Simulation summary

We ran HSE06 ΔSCF on r2SCAN+rVV10 geometries on a Cl atom (in Cl3Hf; bonded to Hf; Cl-Hf 2.42 Å) of the adsorbed product of the step O-H* + HfCl4 → O-HfCl3* + HCl on amorphous Al$_{2}$O$_{3}$ surface with OH at an areal density of 7.2 nm⁻² (at a coverage of 0.90/nm²) (remark: not checked against measurements; one small patch, and a learned potential made the glass; the surface is metastable, as it has a lower form; the product may have lower forms) and found that its core-level Cl 2p3/2 binding-energy shift (relative to Cl bonded to Hf in gaseous HfCl4) is -2.45 eV.